DFT results

GLLB-SC predicts that TiSiC2 in P63mc has a directionally averaged hole effective mass (harmonic mean) of 0.847 m₀.